Within HSE, NiRhF6 (R-3) is found to have a computed band gap Eg of 2.12 eV.
Within HSE, RbLa2AgS4 (Cmcm) is found to have a computed band gap Eg of 2.38 eV.
Within r²SCAN, Ag1 O4 S1 (No. 2) is found to have a computed band gap Eg of 0.63 eV.
Within HSE, Cl8 K5 Na3 (No. 166) is found to have a computed band gap Eg of 6.48 eV.
Within r2SCAN+rVV10, Y3Ag4InS8 (R-3m) is found to have a computed band gap Eg of 0.12 eV.
C14 Laves phase EuMg2 was studied in r²SCAN, where its computed band gap Eg equals 0.00 eV.
Within r²SCAN, Ce2 Pt7 Si4 (No. 62) is found to have a computed band gap Eg of 0.00 eV.
F1 Se2 Tl2 V1 (No. 11) was studied in HSE, where its computed band gap Eg equals 1.24 eV.
Be8 Os3 Ta1 (No. 156) was studied in r²SCAN, where its computed band gap Eg equals 0.00 eV.
Within GW (G₀W₀@r2SCAN), C16H10O10Zn2 (P-1) is found to have a computed band gap Eg of 4.63 eV.
Be1 Cl4 K2 (No. 11) was studied in HSE, where its computed band gap Eg equals 6.98 eV.
C6H4F2 (No. 14) was studied in HSE, where its computed band gap Eg equals 5.01 eV.